formula; symmetry; case; method; remark; result
gas-phase formation of Ti(SiHCl2)F3 and HF from TiF4 and SiH2Cl2 by silylation; -; -; PW6B95-D3(BJ)//ωB97X-D3(BJ); not checked against measurements; enthalpy of activation at 298 K (singlet pathway, from separated reactants) 210.4 kJ mol⁻¹
amorphous InGaZnO_x (In/Ga/Zn molar ratio 2/1/2); -; "Ga atom (bonded to 4 O; 3.60 Å from the defect) at an O vacancy holding one H (charge +1; as H on metal; the missing O was bonded to 1 In, 1 Ga and 1 Zn; nearest metals Ga at 1.6 Å, Zn at 2.0 Å, In at 2.4 Å, Zn at 3.5 Å and Zn at 3.7 Å)"; DFT-r2SCAN; "such values missed their lab check; a learned potential made the glass"; "gallium-71 quadrupolar coupling C_Q -7.2 MHz; EFG asymmetry parameter η 0.73"
CH3CC adsorbate on Al3Ti(110), Al-terminated; -; -; rev-vdW-DF2; -; "net charge of the adsorbed species by Bader analysis -2.81 e; work function change upon adsorption at one adsorbate per 1.4 nm² -0.17 eV; wavenumber of the stiffest harmonic adsorbate mode 2971 cm^-1"
InGaZnO4 (amorphous, quench rate = 270 K/ps); -; "In atom (bonded to 5 O; 3.02 Å from the defect) at an O vacancy (charge 0; the missing O was bonded to 2 In and 1 Ga; nearest metals Ga at 1.1 Å, In at 2.0 Å, In at 3.0 Å, Zn at 3.2 Å and In at 3.6 Å)"; LAK on r²SCAN geometries; "such values missed their lab check, which had only other elements; a learned potential made the glass; includes a lasting rearrangement of the glass"; ¹¹⁵In NMR quadrupolar coupling parameter C_Q 118 MHz
wurtzite AlN alloyed with Ga and La at 12.5% and 12.5% of the cation sites, respectively; -; fully relaxed, single Al36Ga6La6N48 SQS; DFT (LDA); not checked against measurements; "a-axis lattice constant 3.196 Å; c-axis lattice constant 5.123 Å"
bare Cu(111) surface; -; acetylacetone (enol) adsorbed, 0.88 nm² surface unit cell; RPBE//r²SCAN+rVV10; not checked against measurements; E_ads of the molecule (negative = bound) 0.59 eV
Hf0.5Zr0.5O2 (polar orthorhombic Pca2₁) doped with Ca on 9.38% of the cation sublattice and charge-balanced by vacancies on 4.69% of O sites; -; at zero stress, single quasirandom Zr15Hf14Ca3O61 supercell without domain walls, tensor axes: 1 long axis, 3 along P (P = 0 in fluorite); DFT-r2SCAN; "not checked against measurements; the polar phase is strongly distorted; a more distorted form of the stress-free polar phase is lower"; "elastic constant C11 300 GPa; elastic constant C22 332 GPa; elastic constant C33 368 GPa; elastic constant C23 121 GPa; elastic constant C13 106 GPa; elastic constant C12 137 GPa"
gas-phase reaction Sn(iPr)(NMe2)3 + NH3 → Sn(NH2)(NMe2)3 + C3H8; -; -; ωB97M(2)//PBE0-D3(BJ); "not checked against measurements; the barrier from the reactants' complex may be much higher"; ΔH‡ (298 K), one step, relative to separated reactants 171.4 kJ mol⁻¹
reaction AlH(N(CH3)2)2* → AlH(N(CH3)2)* + N(CH3)2* on Al/Ni-terminated NiAl(110); -; -; harmonic transition-state theory on rev-vdW-DF2; this method missed its lab check on barriers; "log10 k_fwd (s⁻¹) at 200 °C 1.8; log10 k_fwd (s⁻¹) at 300 °C 3.9; log10 k_fwd (s⁻¹) at 400 °C 5.4; 300 °C reverse rate constant per site at unit coverages, log10(k/s⁻¹) 9.3; log₁₀ of the surface reaction probability per collision from the gas phase at 300 °C 0.0"
the aqueous cleavage of the Ta-N bond of TaO(OH)2-NHTaO(OH)2 (a cluster model of the oxidised surface of a nitride of Ta) by HCl; -; 3 further explicit waters, etchant at 1 mol/L, its parts already together; LC-ωPBE-D3(BJ)/SMD//B3LYP-D4; "this method missed its lab check; includes the metal's uptake of water; the metal may hold too few waters; forms with a further bridge, which can be much lower, were left out"; "reactant-complex free energy at 25 °C, referenced to the free reactants -128.9 kJ mol⁻¹; ΔG_PC relative to isolated reactants (T = 25 °C) -193.7 kJ mol⁻¹"
3C-SiC; F-43m; W on Si's site, in its lowest form at each charge; DFT-HSE06; not checked against measurements; "E_f(strained) − E_f(unstrained) for q = +1 at E_F = E_VBM, hydrostatic ΔV/V_0 = -1.5% 144 meV; E_f(strained) − E_f(unstrained) for q = +1 at E_F = E_VBM, hydrostatic ΔV/V_0 = +1.5% -138 meV; change in defect formation energy at -2% biaxial strain in the (001) plane, most favorable orientation, charge state +1, Fermi level at the VBM 243 meV; change in defect formation energy at +2% biaxial strain in the (001) plane, most favorable orientation, charge state +1, Fermi level at the VBM -177 meV; change in defect formation energy at -1% strain under uniaxial stress along [110] for charge state +1, most favorable orientation, Fermi level at the VBM 110 meV; change in defect formation energy at +1% strain under uniaxial stress along [110] for charge state +1, most favorable orientation, Fermi level at the VBM -44 meV"
bare Ru(0001) following chlorine adsorption, 4.0 × 10¹⁴ cm⁻² Cl added; -; removal of one surface atom as Ru(g), surface unit cell of 0.76 nm²; RPBE//r²SCAN+rVV10; "not checked against measurements; an upper bound"; removal energy at the easiest site found, with any ligands taken from the surface 7.18 eV
Si-Si bond cleavage in SiH2(OH)-SiH(SiH3)2 (a cluster model of silicon) by HF2⁻ in aqueous solution; -; 3 extra explicit H2O, [etchant] = 1 M, associative pathway; r²SCAN-D4/SMD//B3LYP-D4; this method missed its lab check; ΔG_PC relative to isolated reactants (T = 25 °C) -90.2 kJ mol⁻¹
alpha-quartz SiO2; P3221; C-C pair (C_O–C_Si), charge 0, C1 symmetry, local vibrational mode: the 3rd highest of 3, in a phonon gap; RPBE at r²SCAN's lattice; its lab check passed, but had no case like this; harmonic vibrational wavenumber 899 cm^-1
Hf0.5Zr0.5O2 (polar orthorhombic Pca2₁) doped with Lu on 6.25% of the cation sublattice and charge-balanced by vacancies on 1.56% of O sites; -; (001) film, 0% biaxial strain, Hf15Zr15Lu2O63 SQS cell, single domain, axis 1 = long axis, axis 3 ∥ P (fluorite reference); DFT-PBEsol; not checked against measurements; "e33 piezoelectric coefficient -1.26 C/m²; e31 piezoelectric coefficient -1.22 C/m²; e32 piezoelectric coefficient -1.42 C/m²; e15 piezoelectric coefficient -0.18 C/m²; e24 piezoelectric coefficient 0.70 C/m²"
(-111)-oriented monoclinic HfO2 after surface hydroxylation (2.3 × 10¹⁴ terminal and 2.3 × 10¹⁴ bridging OH groups/cm²); -; "surface O atom (bonded to Hf, and to Hf of the adsorbate; accepting an H bond from O; level with the adsorbate-free surface's top heavy atom) beside the adsorbed product of the step O-Hf(NEtMe)3* → O-Hf(NEtMe)(NMeCHMe)* + HNEtMe (earlier: Hf(NEtMe)4 binds at O-H and loses NEtMe as HNEtMe), surface concentration Γ = 0.76 nm⁻²"; HSE06 ΔSCF on r²SCAN+rVV10 geometries; "its lab check passed, but had no case like this; the product may have lower forms"; "O 1s XPS peak position on a binding-energy scale zeroed at the adsorbate-free surface's vacuum level and calibrated with one measured line 534.93 eV; ΔBE(O 1s) vs. the substrate peak -0.27 eV"